MACE-MPA-0 (machine-learned potential) gives Fe7Pd (space group Im-3m) a formation energy from the elements of 0.06 eV/atom.
optB88-vdW predicts that RuCo3 (space group R-3m) (-3% biaxial strain in (0001), no Poisson relaxation) has a density of states within about 0.2 eV of the Fermi energy of 1.352 states/eV per atom, a mean Fermi speed of 3.200 10⁵ m/s, a spin polarization near the Fermi level of -21.29 % and a maximum spin magnetic moment on a single atom of 1.457 μB.
HSE06@PBE gives NaInO2 (space group R-3m) (+2.4% biaxial strain in (0001), no Poisson relaxation) a calculated direct gap Eg,dir of 3.096 eV. When unstrained NaInO2 (R-3m) is measured, the band gap is 3.9 eV (powder).
PBE+D3(BJ) gives HfSiS (space group P4/nmm) a formation energy from the elements of -1.32 eV/atom.
PBE+D3(BJ) predicts that Nb2WMoS8 (space group Pmm2) ((010) plane strained biaxially by -1%) has a density of states within about 0.4 eV of the Fermi energy of 0.444 states/eV per atom, a strain energy per atom of 3.025 meV atom⁻¹ and a mean in-plane stress σ∥ (positive = tensile) of -2.621 GPa.
r2SCAN meta-GGA gives FeSi-type RuSi a formation energy from the elements of -0.65 eV/atom. Measurements on RuSi (phase not stated) find a formation enthalpy of -67 kJ/mol (298 K).
WC predicts that Zn4As2S (space group P4/mmm) has a calculated Eg of 0.00 eV.
DFT (PBEsol) gives ScAlIn2O6 (space group R3) ((10-10) plane strained biaxially by +2.4%) a strain energy per atom of 10.99 meV atom⁻¹ and a mean in-plane stress σ∥ (positive = tensile) of 6.704 GPa.
DFT (PBEsol) predicts that Ba6SnSiO10 (space group I-42m) has a density of 5.964 g/cm³, an average nearest-neighbor distance ⟨dNN⟩ of 2.185 angstrom, an a-axis lattice constant of 7.294 angstrom, a c-axis length of 11.83 angstrom and a mean Sn-site bond distance (CN = 4) of 1.940 angstrom.
DFT (PBEsol) gives Ti3N2O3 (space group Cm) (-0.5% biaxial strain in the (010) plane) a calculated Eg of 1.57 eV.
r2SCAN meta-GGA gives MgCu2SiSe4 (space group Pmn21) (-4.5% uniaxial strain along [100], other dimensions held) an average nearest-neighbor distance ⟨dNN⟩ of 2.328 angstrom, a minimum first-shell coordination distance d_min of Mg of 2.515 angstrom and a longest Mg–X distance (X = first-shell neighbor) of 2.549 angstrom.
PBE+U gives HgFeO2 (space group Fddd) a formation energy from the elements of -0.93 eV/atom.